Simulation summary

[r2SCAN+rVV10] a-SiO2 (4.1 OH/nm²), band of the O-H stretch of OH bonded to Hf (the lower in wavenumber of 2 such; one mode per cell) at the reacting site before the step O-H* + O-Hf(OH)3* → (O)2Hf(OH)2* + H2O (earlier: HfCl4 binds at O-H and loses Cl as HCl, then H2O replaces the grafted group's Cl with OH, releasing HCl (three times)), in-plane cell area of 1.5 nm² (remark: one small patch, and a learned potential made the glass): average length of the bonds undergoing the stretching vibration = 0.961 Å, bond-projected interatomic force constant in Cartesian coordinates = 50.3 eV/Å²